r²SCAN gives YSc2AlN4 in P4/mmm a mean electron effective mass of 0.25 electron masses.

GGA-PBEsol predicts that GaSc2Al3N6 in Amm2 has a formation energy of -1.32 eV per atom.

GGA-PBE gives Lu in P63/mmc (-0.75% uniaxial strain along [0001]) a lowest optical phonon at the zone centre (negative if imaginary) of 70.25 cm⁻¹.

GGA-PBE predicts that LaYAl2O6 in P4/mmm has a formation energy of -3.21 eV per atom.